Computed values

decomposition of adsorbed CH3CH2C(C)(O)CHCC to adsorbed CH3CH2C(C)O and adsorbed CHCC on the Ru(10-15) surface was studied in harmonic transition-state theory on optB88-vdW//rev-vdW-DF2 (remark: the same calculation in rev-vdW-DF2 missed its lab check on barriers), where its log10 kf(200 °C) in s⁻¹ equals 5.0, its log10 kf(300 °C) in s⁻¹ equals 6.5, its log10 kf(400 °C) in s⁻¹ equals 7.6 and its log10 of the backward rate constant in site⁻¹ s⁻¹ at 300 °C and unit coverages equals 0.7.
Within harmonic transition-state theory on r²SCAN+rVV10//rev-vdW-DF2, the reaction Ti(cyclo[CCHCHCHCHCH])(C6H6)* → Ti(C6H6)* + cyclo[CCHCHCHCHCH]* on Al-terminated Al3Ti(110) (remark: the same calculation in rev-vdW-DF2 missed its lab check on barriers) is found to have a log10 kf(200 °C) in s⁻¹ of 11.7, a log10 kf(300 °C) in s⁻¹ of 11.9, a log10 kf(400 °C) in s⁻¹ of 12.0 and a log10 of the backward rate constant in site⁻¹ s⁻¹ at 300 °C and unit coverages of 7.9.
Within harmonic transition-state theory on r²SCAN+rVV10//rev-vdW-DF2, the reaction CHC* → CH* + C* on Si-terminated hexagonal MoSi2(10-11) (remark: the same calculation in rev-vdW-DF2 missed its lab check on barriers) is found to have a log10 kf(200 °C) in s⁻¹ of -8.9, a log10 kf(300 °C) in s⁻¹ of -5.0, a log10 kf(400 °C) in s⁻¹ of -2.2 and a log10 of the backward rate constant in site⁻¹ s⁻¹ at 300 °C and unit coverages of -4.5.
the reaction Mo(CH2CHCH2)* → Mo(CH2CCH2)* + H* on Mo(321) was studied in harmonic transition-state theory on RPBE//rev-vdW-DF2, where its log10 kf(200 °C) in s⁻¹ equals 3.7, its log10 kf(300 °C) in s⁻¹ equals 5.4, its log10 kf(400 °C) in s⁻¹ equals 6.5 and its log10 of the backward rate constant in site⁻¹ s⁻¹ at 300 °C and unit coverages equals 3.8.
SiF* + H* → HF* + Si* on an Si-terminated NbSi2(10-12) slab was studied in harmonic transition-state theory on RPBE//rev-vdW-DF2, where its lg(kf/s⁻¹) at 200 °C, site-normalised, unit coverages equals -11.0, its lg(kf/s⁻¹) at 300 °C, site-normalised, unit coverages equals -6.8, its lg(kf/s⁻¹) at 400 °C, site-normalised, unit coverages equals -3.8 and its log10 of the backward rate constant in site⁻¹ s⁻¹ at 300 °C and unit coverages equals 6.2.
Within harmonic transition-state theory on rev-vdW-DF2, the TaN(10-11) surface reaction Ta(NH2)Cl2* → Ta(NH2)Cl* + Cl* (ε phase, N-terminated slab) (remark: this method missed its lab check on barriers) is found to have a log10 kf(200 °C) in s⁻¹ of 11.1, a log10 kf(300 °C) in s⁻¹ of 11.4, a log10 kf(400 °C) in s⁻¹ of 11.6 and a log10 of the backward rate constant in site⁻¹ s⁻¹ at 300 °C and unit coverages of 6.2.
Within harmonic transition-state theory on rev-vdW-DF2, the reaction Ir(EtCp)* → Ir(cyclo[C(CHCH3)CHCHCHCH])* + H* on Ir(211) (remark: this method missed its lab check on barriers) is found to have a log10 kf(200 °C) in s⁻¹ of 8.2, a log10 kf(300 °C) in s⁻¹ of 9.0, a log10 kf(400 °C) in s⁻¹ of 9.6 and a log10 of the backward rate constant in site⁻¹ s⁻¹ at 300 °C and unit coverages of 0.6.
dissociation of adsorbed CHNH2 into CNH2* and H* on Si-terminated C54 TiSi2(111) was studied in harmonic transition-state theory on r²SCAN+rVV10//rev-vdW-DF2 (remark: the same calculation in rev-vdW-DF2 missed its lab check on barriers), where its log10 kf(200 °C) in s⁻¹ equals 5.3, its log10 kf(300 °C) in s⁻¹ equals 6.8, its log10 kf(400 °C) in s⁻¹ equals 7.8 and its log10 of the backward rate constant in site⁻¹ s⁻¹ at 300 °C and unit coverages equals 8.9.
Within harmonic transition-state theory on r²SCAN+rVV10//rev-vdW-DF2, the surface reaction Rh(CH3)(CO)2(ads) + H(ads) → Rh(CO)2(ads) + CH4(ads) on Rh(111) (remark: the same calculation in rev-vdW-DF2 missed its lab check on barriers; the slab's lower magnetic state isn't used) is found to have a lg(kf/s⁻¹) at 200 °C, site-normalised, unit coverages of 1.5, a lg(kf/s⁻¹) at 300 °C, site-normalised, unit coverages of 3.8, a lg(kf/s⁻¹) at 400 °C, site-normalised, unit coverages of 5.4 and a log10 of the backward rate constant in site⁻¹ s⁻¹ at 300 °C and unit coverages of 2.3.
Within harmonic transition-state theory on RPBE//rev-vdW-DF2, the reaction Mo((CH3)3CN)2(NH3)* → Mo((CH3)3CN)(NH3)* + (CH3)3CN* on Mo/N-terminated β-Mo2N(001) (remark: the program warned about an electronic state) is found to have a log10 kf(200 °C) in s⁻¹ of -4.5, a log10 kf(300 °C) in s⁻¹ of -1.6, a log10 kf(400 °C) in s⁻¹ of 0.5 and a log10 of the backward rate constant in site⁻¹ s⁻¹ at 300 °C and unit coverages of 5.0.
the reaction W(N(CH3)2)* → W(CH3NCH2)* + H* on W(110) was studied in harmonic transition-state theory on r²SCAN+rVV10//rev-vdW-DF2 (remark: the same calculation in rev-vdW-DF2 missed its lab check on barriers), where its log10 kf(200 °C) in s⁻¹ equals 7.4, its log10 kf(300 °C) in s⁻¹ equals 8.5, its log10 kf(400 °C) in s⁻¹ equals 9.2 and its log10 of the backward rate constant in site⁻¹ s⁻¹ at 300 °C and unit coverages equals -0.8.
the reaction Ta(CH3)3Cl2* + Al* → Ta(CH3)3Cl* + AlCl* on Al-terminated Al3Ta(110) was studied in harmonic transition-state theory on rev-vdW-DF2 (remark: this method missed its lab check on barriers; an adsorbed state has a lower form, perhaps behind a barrier; the path may rise further; only an estimate, as no saddle converged), where its lg(kf/s⁻¹) at 200 °C, site-normalised, unit coverages equals 9.7, its lg(kf/s⁻¹) at 300 °C, site-normalised, unit coverages equals 9.9 and its lg(kf/s⁻¹) at 400 °C, site-normalised, unit coverages equals 10.1.
PF* → F* + P* on Si-terminated CoSi2(111) was studied in harmonic transition-state theory on r²SCAN+rVV10//rev-vdW-DF2 (remark: the same calculation in rev-vdW-DF2 missed its lab check on barriers), where its log10 kf(200 °C) in s⁻¹ equals 8.0, its log10 kf(300 °C) in s⁻¹ equals 8.8, its log10 kf(400 °C) in s⁻¹ equals 9.4 and its log10 of the backward rate constant in site⁻¹ s⁻¹ at 300 °C and unit coverages equals 3.1.
Within harmonic transition-state theory on optB88-vdW//rev-vdW-DF2, COH* → CO* + H* on the Al-terminated RuAl(100) surface (remark: the same calculation in rev-vdW-DF2 missed its lab check on barriers) is found to have a log10 kf(200 °C) in s⁻¹ of 4.7, a log10 kf(300 °C) in s⁻¹ of 6.1, a log10 kf(400 °C) in s⁻¹ of 7.1 and a log10 of the backward rate constant in site⁻¹ s⁻¹ at 300 °C and unit coverages of -5.1.
Within harmonic transition-state theory on rev-vdW-DF2, the reaction CH3C(C)NC* → CH3CC* + CN* on Al/Co-terminated CoAl(110) (remark: this method missed its lab check on barriers; the program warned about an electronic state) is found to have a log10 kf(200 °C) in s⁻¹ of 4.5, a log10 kf(300 °C) in s⁻¹ of 5.9 and a log10 kf(400 °C) in s⁻¹ of 7.0.
Within harmonic transition-state theory on rev-vdW-DF2, the reaction Al(iPr-amd)(C2H5)2* → Al(C2H5)2* + iPr-amd* on Al-terminated θ-CuAl2(001) (iPr-amd: N,N'-diisopropylacetamidinate) (remark: this method missed its lab check on barriers; the saddle has no imaginary mode on a rigid slab; DFT didn't follow the whole path) is found to have a log10 kf(200 °C) in s⁻¹ of 4.3, a log10 kf(300 °C) in s⁻¹ of 5.7, a log10 kf(400 °C) in s⁻¹ of 6.6, a log10 of the backward rate constant in site⁻¹ s⁻¹ at 300 °C and unit coverages of 1.1 and a log10 of the reactive sticking coefficient at 300 °C of -8.0.
CH3NHCH2(ads) → CH3NHCH(ads) + H(ads) on the Co(0001) surface was studied in harmonic transition-state theory on r²SCAN+rVV10//rev-vdW-DF2 (remark: the same calculation in rev-vdW-DF2 missed its lab check on barriers), where its log10 kf(200 °C) in s⁻¹ equals 7.8, its log10 kf(300 °C) in s⁻¹ equals 8.8, its log10 kf(400 °C) in s⁻¹ equals 9.4 and its log10 of the backward rate constant in site⁻¹ s⁻¹ at 300 °C and unit coverages equals 7.4.
SiH3SiH2SiH2* dissociation to SiH3SiH2* + SiH2* on Si-terminated WSi2(112) (tetragonal phase) was studied in harmonic transition-state theory on r²SCAN+rVV10//rev-vdW-DF2 (remark: the same calculation in rev-vdW-DF2 missed its lab check on barriers), where its log10 kf(200 °C) in s⁻¹ equals 5.5, its log10 kf(300 °C) in s⁻¹ equals 6.8, its log10 kf(400 °C) in s⁻¹ equals 7.7 and its log10 of the backward rate constant in site⁻¹ s⁻¹ at 300 °C and unit coverages equals 0.8.
Within harmonic transition-state theory on optB88-vdW//rev-vdW-DF2, cyclo[CH2CH2CH2CH2CHCH]* → cyclo[CH2CH2CH2CHCHCH]* + H* on Cu(111) (remark: the same calculation in rev-vdW-DF2 missed its lab check on barriers) is found to have a log10 kf(200 °C) in s⁻¹ of 1.4, a log10 kf(300 °C) in s⁻¹ of 3.3, a log10 kf(400 °C) in s⁻¹ of 4.7, a log10 of the backward rate constant in site⁻¹ s⁻¹ at 300 °C and unit coverages of 8.7 and a log10 of the reactive sticking coefficient at 300 °C of -6.8.
the reaction NH3* + Cl* → NH2* + HCl* on Al/Ir-terminated IrAl(110) was studied in harmonic transition-state theory on rev-vdW-DF2 (remark: this method missed its lab check on barriers; a lower minimum lies just before the saddle), where its lg(kf/s⁻¹) at 200 °C, site-normalised, unit coverages equals -1.5, its lg(kf/s⁻¹) at 300 °C, site-normalised, unit coverages equals 0.7 and its lg(kf/s⁻¹) at 400 °C, site-normalised, unit coverages equals 2.4.
the surface reaction Al(CH3)Cl(a) → AlCl(a) + CH3(a) over Al-terminated TiAl(110) (γ phase) was studied in harmonic transition-state theory on r²SCAN+rVV10//rev-vdW-DF2 (remark: the same calculation in rev-vdW-DF2 missed its lab check on barriers; the slab's lower magnetic state isn't used), where its log10 kf(200 °C) in s⁻¹ equals 7.9, its log10 kf(300 °C) in s⁻¹ equals 8.7, its log10 kf(400 °C) in s⁻¹ equals 9.2 and its log10 of the backward rate constant in site⁻¹ s⁻¹ at 300 °C and unit coverages equals 11.7.